Simulation summary

Within BEEF-vdW, diiron carbide (I4/mcm) (at p = 12 GPa) is found to have an average DOS within approximately ±0.2 eV of the Fermi level of 0.793 states/eV per atom, a spin polarization around the Fermi energy of -38.82 %, a maximum site-projected spin moment of 1.842 μB, a MCA energy (positive for easy-axis anisotropy) of -0.020 meV/atom, a uniaxial magnetocrystalline anisotropy constant Ku (positive for easy axis) of -0.374 MJ/m³ and an atomic orbital magnetic moment (most magnetic element) of 0.032 μB. Ti2CuAl2 (I4mm) (under biaxial strain of +2% in the (001) plane) was studied in TPSS, where its average DOS within approximately ±0.2 eV of the Fermi level equals 0.653 states/eV per atom. USn (P4/mmm) was studied in PBEsol+SOC, where its average DOS within approximately ±0.2 eV of the Fermi level equals 2.274 states/eV per atom, its maximum site-projected spin moment equals 1.674 μB and its maximum magnitude of the site-projected orbital moment equals 0.940 μB. TiMnFe2Ir2Al2 (P-4m2) was studied in mBEEF, where its average DOS within approximately ±0.2 eV of the Fermi level equals 0.322 states/eV per atom, its spin polarization around the Fermi energy equals 38.16 % and its maximum site-projected spin moment equals 3.413 μB. FeIr8 (I4/mmm) ((001) biaxial strain, ε∥ = +3%, ε⊥ = 0) was studied in r²SCAN (remark: doubtful: the average over energy may be far from the value at the Fermi level itself, and can even change the other way), where its average DOS within approximately ±0.2 eV of the Fermi level equals 0.957 states/eV per atom. Within r²SCAN, SnGe3S4 (Pmmm) is found to have an average DOS within approximately ±0.2 eV of the Fermi level of 0.025 states/eV per atom. In2Al7 (P-31m) was studied in vdW-DF-cx, where its average DOS within approximately ±0.2 eV of the Fermi level equals 0.373 states/eV per atom. MoFeGa (I4mm) was studied in LDA (remark: doubtful), where its average DOS within approximately ±0.2 eV of the Fermi level equals 0.745 states/eV per atom and its mean carrier speed at the Fermi energy equals 2.999 10⁵ m/s. Sc3GeN (Pm-3m) (at p = 12 GPa) was studied in rev-vdW-DF2, where its average DOS within approximately ±0.2 eV of the Fermi level equals 0.530 states/eV per atom. Within optB88-vdW, Rh4Zn3As (I4/mmm) (on the lattice of Rh4Zn3Sb) is found to have an average DOS within approximately ±0.2 eV of the Fermi level of 0.303 states/eV per atom. Within r²SCAN, Pb2Hg2SeTe3 (Pmm2) is found to have an average DOS within approximately ±0.2 eV of the Fermi level of 0.313 states/eV per atom. Si4CSn3 (R3m) (at p = 3 GPa) was studied in PBEsol, where its average DOS within approximately ±0.2 eV of the Fermi level equals 0.240 states/eV per atom. Ba3Ag3AuIn2 (Cm) (under biaxial strain of +0.5% in the (100) plane) was studied in LDA, where its average DOS within approximately ±0.2 eV of the Fermi level equals 0.646 states/eV per atom. Within r²SCAN, Ag3Au3Sn2 (R3m) is found to have an average DOS within approximately ±0.2 eV of the Fermi level of 0.230 states/eV per atom. Within r²SCAN, Co2NiSn (P4/mmm) (lattice fixed to that of Co2NiGa) is found to have an average DOS within approximately ±0.2 eV of the Fermi level of 0.809 states/eV per atom, a mean carrier speed at the Fermi energy of 2.916 10⁵ m/s, a spin polarization around the Fermi energy of -49.71 % and a maximum site-projected spin moment of 1.443 μB. Within PBEsol, B19 MoRh (Pmma) (+2% biaxial strain in the (100) plane, other dimensions held) is found to have an average DOS within approximately ±0.2 eV of the Fermi level of 0.849 states/eV per atom, a mean carrier speed at the Fermi energy of 4.691 10⁵ m/s, an energy difference ΔE with respect to the unstrained lattice of 22.28 meV/atom and a mean in-plane stress σ∥ (positive = tensile) of 12.15 GPa.